Computed values

Compound  Symmetry  Case  Method  Remark  Result
trigonal divanadium nitride (V2N)  P-31m  Pd diffusing by the vacancy mechanism, V-site substitutional–vacancy pair, vacancy also on the V site  r2SCAN meta-GGA  not checked against measurements  vacancy–solute binding energy, positive for attraction 0.45 eV
W  Pm-3n  A15 structure, in shear on (001) along [110], other stresses relaxed  DFT (PBEsol)  past the first instability in r2SCAN  Cauchy shear stress τ under 45.5% shear deformation 22.0 GPa